EtOH adsorbed on Co(0001), with a full layer of H in fcc hollows, molecular adsorbate, areal density 1.19 nm⁻²; r2SCAN+rVV10; smallest interatomic distance between non-bonded adsorbate O and surface Co atoms: 3.23 Å